Q: What does r²SCAN give for Au2PdZn (No. 119) (on the lattice of NiAu2Zn) (remark: without LO-TO splitting)?
A: The ω_max(Γ) is 199 cm⁻¹.

Q: What does HSE give for herzenbergite (SSn) (-3% biaxial strain in the (001) plane) (remark: without LO-TO splitting)?
A: The ω_max(Γ) is 303 cm⁻¹.

Q: What does HSE give for MgZn4Se4Te (Cm) (remark: without LO-TO splitting)?
A: The ω_max(Γ) is 290 cm⁻¹.

Q: What does GGA-PBEsol give for Co3GeNiSi3 (No. 146) (remark: without LO-TO splitting)?
A: The ω_max(Γ) is 418 cm⁻¹.

Task: estimate the GGA-PBEsol result for Rb2CuF5 (P4/mmm) (remark: not the ground state; doubtful; without LO-TO splitting).
Answer: ω_max(Γ) 503 cm⁻¹

Q: What does PET-MAD-S 1.6 (machine-learned potential) give for AlGaNP (No. 1) (+1.5% uniaxial strain along [100]) (remark: without LO-TO splitting)?
A: The ω_max(Γ) is 681 cm⁻¹.

Task: estimate the r²SCAN result for NbSnZr (No. 139) (+3% biaxial strain in the (110) plane, other dimensions held) (remark: without LO-TO splitting).
Answer: ω_max(Γ) 221 cm⁻¹

Q: What does GAM give for CuGaHg2Se4 (No. 82) (remark: without LO-TO splitting)?
A: The ω_max(Γ) is 206 cm⁻¹.

Q: What does GGA-PBEsol give for Hg4SeTe3 (P3m1) (on the lattice of Hg4STe3) (remark: without LO-TO splitting)?
A: The ω_max(Γ) is 166 cm⁻¹.

Q: What does PET-OMat-S (machine-learned potential) give for AgNNi3 (No. 221) (remark: without LO-TO splitting)?
A: The ω_max(Γ) is 464 cm⁻¹.

Task: estimate the r²SCAN result for O2Sc3Se (No. 71) (remark: without LO-TO splitting).
Answer: ω_max(Γ) 398 cm⁻¹

Q: What does rVV10 give for RhScBr6 (C2) (remark: without LO-TO splitting)?
A: The ω_max(Γ) is 257 cm⁻¹.

Q: What does DFT-LDA give for Cd2Pb2S3Te (No. 8) (remark: doubtful: it relaxed to a cell whose proportions differ from the given one's by over 8%; without LO-TO splitting)?
A: The ω_max(Γ) is 233 cm⁻¹.

Task: estimate the r²SCAN+D3(BJ) result for F4Si (No. 217) (at 2 GPa) (remark: without LO-TO splitting).
Answer: ω_max(Γ) 981 cm⁻¹

Task: estimate the vdW-DF-cx result for As2S2Se (No. 166) (remark: without LO-TO splitting).
Answer: ω_max(Γ) 313 cm⁻¹

Task: estimate the Stillinger-Weber (force field) result for Cd4SeTe4Zn (No. 160) (remark: without LO-TO splitting).
Answer: ω_max(Γ) 264 cm⁻¹